Calculated properties

4H-SiC(0001), with one H on each top Si atom, surface C atom (bonded to 4 Si, and to Ru of the adsorbate; 0.6 Å below the adsorbate-free surface's top heavy atom) beside reacted RuO4 (split into ORu (on C and Si) and 3 × OH (with H from the slab, on Si)), coverage 1.02 per nm² / r2SCAN+rVV10 (remark: other products may be lower) / shortest bond length C-Si: 1.86 Å / longest bond length C-Si: 2.00 Å / bond length C-Ru (to the adsorbate): 2.42 Å